Formula, Space group, Theory, Result
rhombohedral ordered Mg0.5Hg0.5S, R3m, vdW-DF-cx, elastic constant C13 42.11 GPa; elastic constant C33 78.48 GPa; elastic constant C44 11.74 GPa; Poisson's ratio (Hill average) 0.392; longitudinal speed of sound in a polycrystal 3.909 km/s; transverse speed of sound in a polycrystal 1.645 km/s
tetragonal MnKAs, P4/nmm, PBEsol, transverse speed of sound in a polycrystal 2.161 km/s; elastic Debye temperature 248.2 K